[r²SCAN] crystalline ReTa electrode on a-ZrO₂ (remark: a learned potential made the glass): work function of the parted electrode = 4.653 eV, unrelaxed work of separation = 3.932 J/m²
[r²SCAN] Sn₃Pt electrode on a-HfSiO₄ (remark: a learned potential made the glass): work function of the parted electrode = 4.273 eV, unrelaxed work of separation = 0.300 J/m²
[r²SCAN] Pt₃Ta electrode on a-Al₂O₃ (remark: a learned potential made the glass): work function of the parted electrode = 4.785 eV, unrelaxed work of separation = 1.622 J/m²
[r²SCAN] crystalline Nb₃AlN₄ electrode on a-HfO₂, with 4.5 interfacial O atoms per nm² (remark: a learned potential made the glass): work function of the parted electrode = 5.766 eV
[r²SCAN] crystalline Tc₃Mo electrode on a-Al₂O₃, with 7 interfacial O atoms per nm² (remark: a learned potential made the glass): work function of the parted electrode = 5.503 eV, unrelaxed work of separation = 1.652 J/m²
[r²SCAN] crystalline WZr electrode on a-ZrO₂, with 7 interfacial O atoms per nm² (remark: a learned potential made the glass): work function of the parted electrode = 4.081 eV, unrelaxed work of separation = 3.205 J/m²
[r²SCAN] crystalline HfZrC2 on amorphous ZrO2 with 2 O/nm² between them (remark: a learned potential made the glass): work function of the parted electrode = 4.632 eV, unrelaxed work of separation = 4.029 J/m²
[r²SCAN] RuSb on amorphous ZrO2 (remark: a learned potential made the glass): work function of the parted electrode = 4.500 eV, unrelaxed work of separation = 0.166 J/m²